compound  space group  functional  ΔH_f [eV per atom]
CaCdF₄  I4₁/amd  r2SCAN+rVV10  -3.4